Q: What does rev-vdW-DF2 give for CCHCHCHC adsorbed on N-precovered Ir(111) with 3.9 N atoms per nm² (slab area 1.03 × 10⁻¹⁴ cm² per cell)?
A: The nearest surface Ir distance from adsorbate C is 2.00 Å, the longest C–C bond in the adsorbed species is 1.41 Å and the length of the C–H bond in the adsorbed state is 1.09 Å.